* Rb$_2$MgI$_4$ [I4/mmm], on the lattice of Cs2MgI4: HSE calculated band gap 3.43 eV
* MgZn$_4$S$_4$Te [R3m]: HSE calculated band gap 1.29 eV